Calculated properties

RPBE//rev-vdW-DF2 gives the reaction Ti(N(CH3)2)2Cl2* → Ti(N(CH3)2)Cl2* + N(CH3)2* on Al-terminated Al3Ti(110) (remark: this method puts whole depositions too far uphill) a reaction energy (each species adsorbed separately) of -0.45 eV.
RPBE gives cobalt disilicide (Fm-3m, cubic) (fluorite-type structure, under a constant hydrostatic tension of 2 GPa, in tension along [100], other stresses relaxed, stress and strain counted from the hydrostatic state) (remark: past the first instability in r2SCAN) a true tensile stress (at 30% tensile strain) of 24.8 GPa, a true tensile stress (at 32.5% tensile strain) of 26.6 GPa, a true tensile stress (at 35% tensile strain) of 28.1 GPa, a true tensile stress (at 37.5% tensile strain) of 29.3 GPa, a true tensile stress (at 40% tensile strain) of 30.3 GPa and a true tensile stress (at 42.5% tensile strain) of 31.2 GPa.
r²SCAN+rVV10//rev-vdW-DF2 predicts that cyclic C(CHCH3)CHCH(O)CHCH adsorbed on the Ru(10-11) surface (remark: the same calculation in rev-vdW-DF2 missed its lab check) has a formation energy (against CH4(g), H2O(g) and H2(g)) of 5.40 eV.
scalar-relativistic LDA predicts that a neutral V atom interacting with a neutral Pt atom in vacuum (lowest electronic state found, classical scattering by the repulsive part of the potential, by centre-of-mass energy) (remark: not checked against measurements) has a momentum-transfer cross section (at 100 eV) of 4.05 Å², a momentum-transfer cross section (at 300 eV) of 2.68 Å², a momentum-transfer cross section (at 1000 eV) of 1.55 Å² and a momentum-transfer cross section (at 3000 eV) of 0.845 Å².
harmonic transition-state theory on optB88-vdW//rev-vdW-DF2 gives the reaction between adsorbed Al(CH3CH(CH2)CH3)2 and adsorbed TaCl5 yielding Al(CH3CH(CH2)CH3)2Cl and TaCl4 adsorbates on aluminum-terminated Al3Ta(110) (remark: the same calculation in rev-vdW-DF2 missed its lab check on barriers; a lower minimum lies just before the saddle) a log10 of the forward rate constant in s⁻¹ (200 °C, per site at unit coverages) of 11.1, a log10 of the forward rate constant in s⁻¹ (300 °C, per site at unit coverages) of 11.3 and a log10 of the forward rate constant in s⁻¹ (400 °C, per site at unit coverages) of 11.4.
RPBE//r²SCAN+rVV10 gives the etch step (*O)Si(OH)3 + H2O(g) → *OH + Si(OH)4(g) (H2O breaking the last Si-O back bond, with a neighbouring group of the surface as the proton's relay; once the site has reacted with 2 H2O) on α-cristobalite SiO2(101) slab terminated by 4.9 single Si–OH groups per nm² of surface (1.63 nm² cell) (remark: not checked against measurements) an adsorption energy before reaction (negative if bound) of -0.34 eV, a reaction energy (from the separated reactants to the separated products) of -0.08 eV, a reaction energy (from the separated reactants to the separated products, at the best site found) of -0.15 eV, a reaction energy (from the separated reactants to the adsorbed products, before desorption) of -0.33 eV and a desorption energy of the gaseous product of 0.25 eV.
r2SCAN gives a Zn atom (bonded to 3 O; 3.21 Å from the defect) at interstitial H (charge +1; as a hydroxyl; nearest metals Zn at 2.4 Å, Ga at 2.6 Å, Ga at 2.6 Å, In at 3.1 Å and Zn at 3.2 Å) in low-density amorphous InGaZnO4 (5.53 g/cm³) (remark: not checked against measurements; a learned potential made the glass; without the cell's charged background, about 0.2 eV higher per unit of positive charge; with the core hole its sign may differ) an initial-state Zn 1s binding-energy shift (relative to its element's mean in the defect-free film) of 1.00 eV and an initial-state Zn 1s binding-energy shift (relative to the same atom without the defect) of -0.05 eV.
LDA predicts that wurtzite AlN with 4.17% Zn and 4.17% Ti on the cation sublattice (stress-free, one quasi-random Al44Zn2Ti2N48 cell, single domain) (remark: not checked against measurements) has a piezoelectric constant e33 of 1.69 C/m², a piezoelectric constant e31 of -0.64 C/m², a piezoelectric constant e15 of -0.33 C/m² and a piezoelectric constant e31,f of a clamped film of -1.22 C/m².
B2GP-PLYP-D3(BJ)//ωB97X-D3(BJ) gives the gas-phase ion-pair formation e⁻ + SeHCl → SeCl⁺ + H⁻ + e⁻ (remark: not checked against measurements) a thermochemical threshold energy at 0 K of 11.67 eV.
PBEsol ΔSCF on r²SCAN geometries predicts that an added O atom (bonded to 2 Hf at 1.88 to 1.95 Å with an angle of 137°; 4.3 Å into the amorphous HfO2 from the electrode's outer plane) at interstitial O (4.3 Å into the amorphous HfO2 from the electrode's outer plane) in a stack of TiN(001)/a-HfO2/TiN(001) MIM structure with 5.2 added oxygen atoms per nm² (remark: atoms' shifts narrowly missed their lab check; one small model of the interface; the stack has a lower, rebuilt form; includes a wider rearrangement of the stack; atoms move off their sites; the shift's zero is unsure by a few tenths of an eV) has a core-level O 1s binding-energy shift (relative to the mean line 3 to 5.5 Å from the metal in the amorphous HfO2 without the defect) of -0.47 eV, an initial-state part of the O 1s shift (relative to the mean line 3 to 5.5 Å from the metal in the amorphous HfO2 without the defect) of -0.45 eV and a final-state (screening) part of the O 1s shift (relative to the mean line 3 to 5.5 Å from the metal in the amorphous HfO2 without the defect) of -0.02 eV.
RPBE ΔSCF on r²SCAN+rVV10 geometries predicts that a Cl atom (bonded to Si, and to Ni of the surface; one of 2 alike) of intact adsorbed SiCl4 on bare NiSi(010), in the setting Pnma, whose b is the shortest axis (coverage 0.89 per nm²) (remark: not checked against measurements; the thin slab distorts; the surface is metastable, as it has a lower form; at best metastable, as a reacted form is lower) has a core-level Cl 2p3/2 binding-energy shift (relative to Cl bonded to Si in gaseous SiCl4, after adding the adsorbate-free surface's work function) of -3.61 eV.
LDA predicts that wurtzite GaN with 4.17% Zn and 2.08% Nb on the cation sublattice (stress-free, one quasi-random Ga45Zn2NbN48 cell) (remark: not checked against measurements) has an electromechanical coupling kt² of 1.8 %.
optB88-vdW//r²SCAN+rVV10 gives (cyclopentadienyl)tris(dimethylamido)hafnium adsorbed on a full inhibitor layer of trimethoxy(phenyl)silane (bound by SiPh(OMe)3 → SiC9H13O3* + ½ H2; 1.3 per nm²) on clean (110) surface of tungsten (1.48 nm² cell) (remark: not checked against measurements) a molecular adsorption energy (negative if bound) of -1.41 eV.
r2SCAN predicts that Hf0.5Zr0.5O2:Sr (Pca2₁, 6.25% cation-site substitution, 3.12% of O sites vacant for charge balance) ((111) film at +2% biaxial strain, one quasi-random Hf15Zr15Sr2O62 cell, single domain, axis 1 the long one and 3 along the polarization as counted from fluorite) (remark: not checked against measurements; the polar phase is strongly distorted) has an elastic constant C44 of 70 GPa, an elastic constant C55 of 38 GPa and an elastic constant C66 of 51 GPa.
scalar-relativistic LDA gives an isolated pair of neutral N atoms (lowest electronic state found, relative to the separate atoms) (remark: not checked against measurements) an interaction energy (0.6 Å apart) of 61.02 eV, an interaction energy (0.7 Å apart) of 22.02 eV, an interaction energy (0.8 Å apart) of 2.328 eV, an interaction energy (0.9 Å apart) of -6.991 eV and an interaction energy (1 Å apart) of -10.76 eV.
HSE06 gives a Si dangling bond (backed by one Ge, one O and one Si) with added SH near the interface of HfO2/SiO2 on Si0.75Ge0.25(001) strained to Si (0.6 Å into the Si0.75Ge0.25 from interface 1, the upper (001) face of Si0.75Ge0.25 against SiO2) (remark: one site in one model; the site was built around H, so may be tight; a lower structure may be missing; not checked against measurements) a passivation reaction energy (negative if exothermic) exchanging atoms with orthorhombic S8 and H2 molecules (Fermi level at mid-gap of Si0.75Ge0.25) of -1.38 eV and a passivation reaction energy (negative if exothermic) from H2S, releasing 1/2 H2 (Fermi level at mid-gap of Si0.75Ge0.25) of -0.95 eV.
r2SCAN gives an O atom (bonded to 4 Ga; 2.96 Å from the defect) at interstitial H (charge -1; as a hydroxyl; nearest metals Ga at 2.4 Å, Ga at 2.4 Å, Ga at 2.5 Å, Ga at 2.8 Å and Ga at 3.2 Å) in amorphous-phase Ga2O3 (remark: such values missed their lab check; a learned potential made the glass; metals trap two of the electrons, and in HSE06 such forms are almost never as stable as charge +1; includes a lasting rearrangement of the glass) a quadrupole coupling C_Q of ¹⁷O of -2.31 MHz and a field-gradient asymmetry η of 0.76.
r2SCAN predicts that an O atom (bonded to 1 Ga and 3 Zn; 2.75 Å from the defect) at interstitial H (charge -1; as H on metal; nearest metals Zn at 1.6 Å, Zn at 2.7 Å, Zn at 2.8 Å, Zn at 3.0 Å and Zn at 3.2 Å) in amorphous oxide of Ga and Zn in the atomic ratio 1:5 (remark: such values missed their lab check; a learned potential made the glass; usually not the lowest form at this charge; includes a lasting rearrangement of the glass) has a quadrupole coupling C_Q of ¹⁷O of 2.30 MHz and a field-gradient asymmetry η of 0.26.
HSE06 on r²SCAN geometries predicts that an O atom (bonded to 4 Zn; 3.34 Å from the defect) at an O vacancy (charge 0; the missing O was bonded to 4 Zn; nearest metals Zn at 1.5 Å, Zn at 1.9 Å, Zn at 2.2 Å, Zn at 2.3 Å and Zn at 3.3 Å) in amorphous oxide of In and Zn in the atomic ratio 1:3 (remark: such values missed their lab check; a learned potential made the glass; includes a lasting rearrangement of the glass) has a quadrupole coupling C_Q of ¹⁷O of -1.03 MHz.
PBEsol predicts that the Cu(111)/Si-terminated 3C-SiC(111) coincidence interface containing Pd (one solute atom per 0.72 nm², matched at 13:9 surface cells, rotated by 13.9°, SiC strained by -1.4% and -1.4%) (remark: the same calculation in r2SCAN missed its lab check; an idealized interface, with no sites tried inside the SiC; the conductor would break within itself first) has a Rice-Wang change in the work of separation per solute atom (negative if embrittling) (solute on the Cu fracture surface) of 0.09 eV.
r²SCAN+rVV10 gives Zr-substituted perovskite SrTiO3 (2 Zr on Ti sites per 8 formula units) (one quasi-random cell, stress-free, space group Cc, pseudocubic axes a ≤ b ≤ c) (remark: this method missed its lab check; the cell is polar, so this may be a frozen ferroelectric's response; omits the quantum motion that keeps real SrTiO3 non-polar) a soft-mode frequency along a of 50 cm-1, a soft-mode frequency along b of 50 cm-1, a soft-mode frequency along c of 137 cm-1, a soft-mode share of the ionic permittivity along a of 0.23, a soft-mode share of the ionic permittivity along b of 0.23 and a soft-mode share of the ionic permittivity along c of 0.14.
ωB97M-V//ωB97X-D3(BJ) predicts that the gas-phase dissociation GaF3(py)⁻ → GaF2(py) + F⁻ (py: pyridine) (remark: not checked against measurements) has a dissociation energy at 0 K of 3.57 eV.
r²SCAN+rVV10 predicts that the reaction H* + H* → H2(g) (recombinative desorption) at two top atoms that surface each other across a trough (Ga-H and N-H) on otherwise uncovered (10-10) surface of GaN (1.32 nm² cell) has a H-H distance at the transition state (a bond that the reaction forms) of 0.87 Å, a Ga-H distance at the transition state (a bond that the reaction breaks) of 1.91 Å, a N-H distance at the transition state (a bond that the reaction breaks) of 1.63 Å and a lower bound on the transition state's imaginary frequency of 458 cm-1.
binary-encounter-Bethe (BEB) theory on Hartree-Fock orbitals with an ωB97M-V threshold predicts that gaseous WOF2 (name: difluorooxotungsten) (remark: not checked against measurements; Hartree-Fock's electronic state may differ from DFT's) has a peak total electron-impact ionization cross section of 7.14 Å² and an electron energy at the peak of the ionization cross section of 102 eV.